Calculations on a surface Mo atom (bonded to 10 Mo, and to Ti and Cl of the adsorbate; level with the adsorbate-free surface's top heavy atom; one of 3 alike) beside the adsorbed product of the step TiCl4 → TiCl3* + Cl* on bare Mo(110) (coverage 0.89 per nm²) with r2SCAN on r2SCAN+rVV10 geometries (remark: the product may have lower forms) yield a ground-state Bader charge of Mo of -0.04 e, a Bader atomic charge q(Mo) in the core-hole final state, hole charge counted of -0.49 e and an initial-state ΔBE(Mo 3d5/2) range across like atoms (max − min) of 0.34 eV.